First-principles data

LuUSi (space group P4/nmm), species: Si by DFT (r2SCAN) → energy given off on taking up solid Si 1.01 eV per Si atom, mass that the first step takes up as Si 2.1 %
CaLa3AlSi5 (space group Amm2), species: Si by DFT (r2SCAN) → energy given off on taking up solid Si 0.53 eV per Si atom, mass that the first step takes up as Si 2.2 %